Simulation summary

an alpha-titanium(0001) slab (d_slab = 6.9 Å) was studied in PBE, where its average DOS within approximately ±0.2 eV of the Fermi level equals 2.206 states/eV per atom.
MoNbN₂ (space group No. 187) was studied in PBE, where its average DOS within approximately ±0.2 eV of the Fermi level equals 0.450 states/eV per atom and its average band velocity magnitude at EF equals 3.976 10⁵ m/s.
rhodium monosilicide (space group No. 14) was studied in MS2, where its average DOS within approximately ±0.2 eV of the Fermi level equals 0.085 states/eV per atom.
germanium(IV) selenide (space group No. 164) was studied in optB86b-vdW, where its average DOS within approximately ±0.2 eV of the Fermi level equals 0.313 states/eV per atom and its average band velocity magnitude at EF equals 3.329 10⁵ m/s.
Si2CGe (space group P3m1) was studied in r2SCAN, where its average DOS within approximately ±0.2 eV of the Fermi level equals 0.126 states/eV per atom.
Within PBEsol, elemental chromium (space group No. 229) is found to have an average DOS within approximately ±0.2 eV of the Fermi level of 0.685 states/eV per atom and an average band velocity magnitude at EF of 5.360 10⁵ m/s.
The (100) surface of Zr2Au (space group I4/mmm) (5.0 Å film) was studied in r2SCAN, where its average DOS within approximately ±0.2 eV of the Fermi level equals 1.300 states/eV per atom.
Within PBEsol, a Ta₃B₄(0 1 0) slab (space group No. 71) (d_slab = 6.5 Å) is found to have an average DOS within approximately ±0.2 eV of the Fermi level of 0.513 states/eV per atom.
Within PBE, the (010) surface of VTaNbC3 (space group Imm2) (6.6 Å film) is found to have an average DOS within approximately ±0.2 eV of the Fermi level of 0.503 states/eV per atom.
The (010) surface of Pd3P (space group Pnma) (3.7 Å film) was studied in r2SCAN, where its average DOS within approximately ±0.2 eV of the Fermi level equals 0.770 states/eV per atom.
Within PBE, the (10-10) surface of HfSi (space group P63/mmc) (9.7 Å film) is found to have an average DOS within approximately ±0.2 eV of the Fermi level of 0.320 states/eV per atom.
Within BLYP, the (100) surface of Hf2Pd (space group I4/mmm) (9.8 Å film) is found to have an average DOS within approximately ±0.2 eV of the Fermi level of 0.784 states/eV per atom.